Simulation summary

compound, space group, system, theory, remark, result
alpha-Al₂O₃, "R3̄c, No. 167", Bᵢ, DFT (r2SCAN), the spin is unsure; a lower state may be missing, unpaired-electron count n_unp at a net charge of +3 0.0; unpaired-electron count n_unp at a net charge of +1 0.0; unpaired-electron count n_unp at a net charge of -1 0.0; unpaired-electron count n_unp at a net charge of -2 1; unpaired-electron count n_unp at a net charge of -3 0.0
O3 W1, "P2₁/c, No. 14", Ru(W), DFT (r2SCAN), the spin is unsure, "unpaired-electron count n_unp at a net charge of +2 0.0; unpaired-electron count n_unp at a net charge of +1 1; unpaired-electron count n_unp at a net charge of 0 2; unpaired-electron count n_unp at a net charge of -1 3; unpaired-electron count n_unp at a net charge of -2 2; Ru site-projected magnetic moment inside the PAW augmentation sphere, defect charge +1 0.53 Bohr magnetons"
rutile MgF₂, "P4₂/mnm, No. 136", C(F), DFT (r2SCAN), the spin is unsure; a lower state may be missing, unpaired-electron count n_unp at a net charge of +5 0.0
B-Ta₂O₅, -, Wᵢ, DFT (r2SCAN), the spin is unsure; a lower state may be missing, "unpaired-electron count n_unp at a net charge of +6 0.0; unpaired-electron count n_unp at a net charge of +5 1; unpaired-electron count n_unp at a net charge of +2 0.0; unpaired-electron count n_unp at a net charge of +1 1; unpaired-electron count n_unp at a net charge of 0 0.0; W site-projected magnetic moment inside the PAW augmentation sphere, defect charge +5 0.72 Bohr magnetons"
O1 Zn1, -, Au(Zn), DFT (r2SCAN), the spin is unsure, "unpaired-electron count n_unp at a net charge of +1 0.0; unpaired-electron count n_unp at a net charge of 0 1; unpaired-electron count n_unp at a net charge of -1 0.0; Au site-projected magnetic moment inside the PAW augmentation sphere, defect charge 0 0.32 Bohr magnetons"
ferroelectric LiTaO₃, "R3c, No. 161", W(Li), DFT (r2SCAN), the spin is unsure, unpaired-electron count n_unp at a net charge of +5 0.0; unpaired-electron count n_unp at a net charge of +4 1; unpaired-electron count n_unp at a net charge of +3 2; unpaired-electron count n_unp at a net charge of +2 3; unpaired-electron count n_unp at a net charge of +1 2; unpaired-electron count n_unp at a net charge of -1 0.0
zinc-blende GeSi, "F4̄3m, No. 216", Au(Si), DFT (r2SCAN), the spin is unsure, "unpaired-electron count n_unp at a net charge of 0 1; unpaired-electron count n_unp at a net charge of -1 0.0; Au site-projected magnetic moment inside the PAW augmentation sphere, defect charge 0 0.13 Bohr magnetons"
Hf1 O4 Zr1, "P2₁, No. 4", "W(Zr), alloy with ordered site occupancies", DFT (r2SCAN), the spin is unsure, unpaired-electron count n_unp at a net charge of +2 0.0; unpaired-electron count n_unp at a net charge of +1 1; unpaired-electron count n_unp at a net charge of 0 2; unpaired-electron count n_unp at a net charge of -2 2; unpaired-electron count n_unp at a net charge of -3 1; unpaired-electron count n_unp at a net charge of -4 0.0
cubic BP, -, W(B), DFT (r2SCAN), the spin is unsure, "unpaired-electron count n_unp at a net charge of +1 2; unpaired-electron count n_unp at a net charge of 0 1; unpaired-electron count n_unp at a net charge of -1 0.0; W site-projected magnetic moment inside the PAW augmentation sphere, defect charge +1 1.48 Bohr magnetons; W site-projected magnetic moment inside the PAW augmentation sphere, defect charge 0 0.72 Bohr magnetons"
2H-WS₂, -, C(S), r2SCAN+rVV10, -, "unpaired-electron count n_unp at a net charge of 0 0.0; unpaired-electron count n_unp at a net charge of -1 1; C site-projected magnetic moment inside the PAW augmentation sphere, defect charge -1 0.29 Bohr magnetons"
Al1 As4 In3, "P4̄3m, No. 215", "W(In), alloy with ordered site occupancies", r2SCAN+rVV10, the spin is unsure, "unpaired-electron count n_unp at a net charge of +2 1; unpaired-electron count n_unp at a net charge of +1 2; W site-projected magnetic moment inside the PAW augmentation sphere, defect charge +2 0.90 Bohr magnetons; W site-projected magnetic moment inside the PAW augmentation sphere, defect charge +1 1.56 Bohr magnetons"
As1 Ga1, -, Coᵢ, DFT (r2SCAN), a lower state may be missing, "unpaired-electron count n_unp at a net charge of +1 2; Co site-projected magnetic moment inside the PAW augmentation sphere, defect charge +1 1.82 Bohr magnetons"
Al7 N8 Sc1, "Cm, No. 8", "Sb(Sc), alloy with ordered site occupancies", DFT (r2SCAN), the spin is unsure, "unpaired-electron count n_unp at a net charge of +2 0.0; unpaired-electron count n_unp at a net charge of +1 1; unpaired-electron count n_unp at a net charge of 0 0.0; unpaired-electron count n_unp at a net charge of -1 1; Sb site-projected magnetic moment inside the PAW augmentation sphere, defect charge +1 0.15 Bohr magnetons; Sb site-projected magnetic moment inside the PAW augmentation sphere, defect charge -1 0.16 Bohr magnetons"
C-type Dy₂O₃, -, B(O), DFT (r2SCAN), 4f moments left out, "unpaired-electron count n_unp at a net charge of -2 1; unpaired-electron count n_unp at a net charge of -3 0.0; B site-projected magnetic moment inside the PAW augmentation sphere, defect charge +4 0.00 Bohr magnetons; B site-projected magnetic moment inside the PAW augmentation sphere, defect charge +2 0.03 Bohr magnetons; B site-projected magnetic moment inside the PAW augmentation sphere, defect charge 0 0.23 Bohr magnetons; B site-projected magnetic moment inside the PAW augmentation sphere, defect charge -2 0.30 Bohr magnetons"
hexagonal La₂O₃, "P3̄m1, No. 164", Ce(La), DFT (r2SCAN), the spin is unsure, "unpaired-electron count n_unp at a net charge of +1 0.0; unpaired-electron count n_unp at a net charge of 0 1; unpaired-electron count n_unp at a net charge of -1 2; Ce site-projected magnetic moment inside the PAW augmentation sphere, defect charge 0 0.94 Bohr magnetons"
ferroelectric LiNbO₃, -, Alᵢ, DFT (r2SCAN), a lower state may be missing; the guest may have taken a host atom's site, unpaired-electron count n_unp at a net charge of +3 0.0